GW (G0W0 from r²SCAN) gives CSe₂ (space group P4₂/mnm) a theoretical band gap of 4.20 eV.

r2SCAN meta-GGA gives Cu5InF8 (space group C2/m) (remark: doubtful: it relaxed to a cell whose proportions differ from the given one's by over 8%) a theoretical smallest direct gap of 0.479 eV.

HSE06 hybrid DFT gives Pb₂Se₃ (space group R-3c) (+0.5% biaxial strain in the (0001) plane) a theoretical band gap of 0.00 eV.

PET-OMAD-S (machine-learned potential) predicts that B19 WIr (space group Pmma) (-1.2% uniaxial strain along [001]) has an energy relative to the unstrained cell of 3.292 meV/atom and a uniaxial stress, positive in tension of -6.088 GPa.

rVV10 gives C₁₀H₁₀Cl₆IN₂P (space group C2/m) (remark: doubtful) a hole mass (harmonic mean over directions) of 1.759 m_e.

HSE06 hybrid DFT gives CoCuSrZn (space group R3m) an energy of formation of -0.08 eV/atom.

LDA (VWN) gives FeMn₂NPd (space group P4/mmm) a net moment of 1.45 μB/atom.

DFT (PBEsol) gives Ir4Mn (space group C2/m) (at 8 GPa) a volume of 13.3 Å³/atom.

r2SCAN meta-GGA gives Al₃Co₂Mn (space group I4/mmm) (remark: doubtful) a bulk modulus of 107 GPa.

PBEsol+SOC predicts that CoGeIrSc (space group F-43m) (on the lattice of ScIrCoSn) has a net moment of 0.26 μB/atom.

r2SCAN meta-GGA gives CeCu₂Pb₂ (space group I4/mmm) a spin polarisation near the Fermi level of 53.29 % and a largest spin moment on one atom of 1.061 μB.

r2SCAN meta-GGA predicts that Ni₃Pt₃Ti₂ (space group Pmmm) (-1% uniaxial strain along [010]) has a volume of 13.3 Å³/atom.

DFT (PBEsol) predicts that HfPTi (space group P-62m) has a volume of 15.7 Å³/atom.

DFT (PBEsol) gives BeMnO₂ (space group I-42d) (on the lattice of BeCdO2) an elastic constant C44 of 85.34 GPa, a largest spin moment on one atom of 4.401 μB, a Poisson's ratio (Hill average) of 0.271, a longitudinal speed of sound in a polycrystal of 6.977 km/s, a transverse speed of sound in a polycrystal of 3.914 km/s and an elastic Debye temperature of 594.0 K.

r²SCAN+D3(BJ) gives C₄H₈N₁₀O₈ (space group P-1) (-3% biaxial strain in the (001) plane) a longest distance from H to its first shell of neighbours of 1.031 Å and a strain normal to the (001) plane of 3.816 %.

rVV10 predicts that ZrTeBrI (space group R3m) has a volume of 33.3 Å³/atom.

r2SCAN meta-GGA predicts that YFeCd5 (space group P4/mmm) (+1.6% biaxial strain in the (110) plane, other dimensions held) (remark: not the ground state) has a density of states within about 0.4 eV of the Fermi level of 0.638 states/eV per atom and a largest spin moment on one atom of 2.898 μB.

HSE06 hybrid DFT gives F₃O₃Tl₃W (space group R3) (at 4 GPa) a lattice constant a of 6.461 Å, a lattice constant c of 14.43 Å, a density of 8.615 g/cm³, a mean distance to the nearest neighbour of 2.145 Å, a shortest distance from Tl to its first shell of neighbours of 2.670 Å and a longest distance from Tl to its first shell of neighbours of 3.046 Å.

DFT (PBEsol) gives GeMg₂O₆Si (space group P1) (+1.5% uniaxial strain along [001], other dimensions held) (remark: doubtful: it relaxed to a cell whose proportions differ from the given one's by over 8%) a mean electron mass of 0.38 m_e.

r²SCAN+D4 predicts that In2Ga3P5 (space group Imm2) (-1.6% biaxial strain in the (100) plane) has a volume of 21.6 Å³/atom.

LAK gives Ni3Pt5Si4 (space group I-42m) (I-42m order with 58% unlike pairs) (remark: doubtful: it includes the strain energy of another functional's geometry) an energy relative to the I-42m order with 75% unlike pairs of 31.49 meV/atom.

SevenNet-0 (machine-learned potential) predicts that As₃In₄N (space group Pmm2) has a volume of 25.9 Å³/atom.

PET-OMat-S (machine-learned potential) gives Al₄As₅Ga₂P (space group P3m1) (remark: without LO-TO splitting) a top optical phonon of 390 cm-1.

DFT (PBEsol) gives Fe₅Sc₄Zr (space group P4/mmm) a transverse speed of sound in a polycrystal of 2.955 km/s and an elastic Debye temperature of 401.2 K.

MGGAC gives NbSe₅Te₃W₃ (space group P3m1) (+3% uniaxial strain along [0001], other dimensions held) a theoretical band gap of 0.00 eV.

r2SCAN meta-GGA predicts that Al₃As₆In₄Sb (space group R3m) has a hole mass (harmonic mean over directions) of 0.183 m_e.

PBEsol+SOC gives GaRu₂U₂ (space group P4/mbm) a density of states within about 0.2 eV of the Fermi level of 2.021 states/eV per atom.

SCAN+rVV10 predicts that C3IN (space group P21/m) (on the lattice of C3BrN) has a mean electron mass of 0.72 m_e.

HSE06 hybrid DFT predicts that wolframite-type MnMoO₄ (-1.5% biaxial strain in the (001) plane) has a largest spin moment on one atom of 4.485 μB.

HSE06 hybrid DFT gives Mo₃Nb₂Ta₄ (space group P-3m1) a density of states within about 0.2 eV of the Fermi level of 0.699 states/eV per atom.

HSE12 gives AsAu₅V (space group P4/mmm) (remark: not the ground state; doubtful: the cell isn't fully relaxed) a volume of 18.8 Å³/atom.

SevenNet-0 (machine-learned potential) predicts that AlBa₂O₆Ta (space group Fm-3m) has an energy of formation of -3.03 eV/atom.